Computed values

When a 4H-SiC crystal grown at 1425 °C (anion share 0.3) with Al incorporated at 10^20.2 cm⁻³ is calculated with our DFT code (r2SCAN), the log₁₀(p/cm⁻³) is 19.77, the acceptor energy level is 0.160 eV, the log10(compensating charge concentration [cm^-3]) is 16.81 and the dopant supersaturation is 0.386 eV.
We ran VASP (PBEsol) on diamond (C), doped with 10^20.38 cm⁻³ B, grown at 1700 °C and found that its log₁₀(p/cm⁻³) is 20.38 and its dopant supersaturation is 0.0469 eV.
We ran VASP (PBEsol) on beryllium-doped GaAs with a dopant concentration of 10^19.08 cm⁻³, annealed at 550 °C after growth at 880 °C, an anion share of 0.53 and a hydrogen partial pressure of 10^−1 bar and found that its log₁₀(p/cm⁻³) is 19.08, its acceptor energy level is 0.0202 eV, its log10(compensating charge concentration [cm^-3]) is 14.48 and its dopant supersaturation is -0.879 eV.
When Na-doped SnSe (10^18.35 cm⁻³) grown at 490 °C with an anion share of 1 is calculated with VASP (PBEsol with hybrid band edges), the log₁₀(p/cm⁻³) is 19.01, the log10(compensating charge concentration [cm^-3]) is 13.93, the solid solubility as log10(atoms/cm³) is 20.03 and the dopant supersaturation is -0.423 eV.
We ran VASP (PBEsol) on zinc-doped GaP with a dopant concentration of 10^17.45 cm⁻³, annealed at 550 °C after growth at 1000 °C, an anion share of 0.8 and a hydrogen partial pressure of 10^−1 bar and found that its log₁₀(p/cm⁻³) is 17.40, its log10(compensating charge concentration [cm^-3]) is 15.34 and its dopant supersaturation is -1.13 eV.
We ran our DFT code (r2SCAN) on Zn-doped GaAs (10^17 cm⁻³) grown at 800 °C with an anion share of 0 and found that its log₁₀(p/cm⁻³) is 17.44, its acceptor energy level is 0.0222 eV and its dopant supersaturation is -0.970 eV.
We ran our DFT code (r2SCAN) on gallium-doped germanium grown at 800 °C with a dopant concentration of 10^20.11 cm⁻³ and found that its log₁₀(p/cm⁻³) is 20.11.
We ran VASP (PBEsol) on P-doped ZnTe (10^17 cm⁻³) grown at 600 °C with an anion share of 0.9 and found that its log₁₀(p/cm⁻³) is 18.27, its acceptor energy level is 0.0447 eV and its dopant supersaturation is -0.451 eV.